crystal  symmetry  system  functional  remark  result
PtAgBi2  P-3m1  -  PET-OMAD-S (machine-learned potential)  -  frequency of the lowest Γ-point optical mode (negative values denote imaginary frequencies) 72.26 cm-1
K2HOCl  P21/m  -  HISS  doubtful  mh* (harmonic average over directions) 3.015 m0
CaLa2CoO6  R-3  neutral La vacancy, 30-atom cell  DFT-r2SCAN  doubtful: the run may have ended in a false, metastable or unconverged electronic or spin state  electronic DOS in a window of about ±0.4 eV centered on the Fermi energy 0.311 states/eV per atom; spin polarisation in the vicinity of the Fermi level -98.33 %; maximum local spin moment 1.450 μB
BeZnS2  Pmc21  (010) surface, 18.8 Å film  DFT-HSE06  -  surface energy per unit area 0.5 J m⁻²
Al₅Cu₂Ag  Cm, No. 8  Ge substitutional on Al (next to 3 Ag, 5 Al and 5 Cu), substitution level 1/15  DFT-r2SCAN  -  electronic DOS in a window of about ±0.4 eV centered on the Fermi energy 0.275 states/eV per atom
W3MoS6Se2  Imm2  Cl substituting for Se, 1 in 4  DFT (LDA)  doubtful: it includes the strain energy of another functional's geometry  substitution energy E_sub 0.5 eV
AuBa₂  I4/mmm, No. 139  -  r2SCAN+D3(BJ)-ATM+SOC  -  electronic DOS in a window of about ±0.4 eV centered on the Fermi energy 0.888 states/eV per atom
cadmium metatantalate  C2/m, No. 12  -  DFT-r2SCAN  -  volume per atom 13 Å³/atom